FeB-type TiB was studied in PBE, where its D(E) averaged from about 0.2 eV below to about 0.2 eV above E_F equals 0.498 states/eV per atom. Within PBE, a (11-20) slab of 4H-ZnS (film thickness 9.6 Å) is found to have a γ_surf of 0.40 J/m². LaZn3PbSi (lanthanum zinc lead silicide) (P6_3/mmc, no. 194) was studied in PET-OMat-S (machine-learned potential), where its Θ_D (elastic) equals 148.8 K. Within PBE+D3(BJ), a 2D form of Sb2Se3 (Pnma, no. 62) (1 layer thick) (remark: doubtful) is found to have a hole effective mass (harmonic mean over directions) of 0.565 m₀.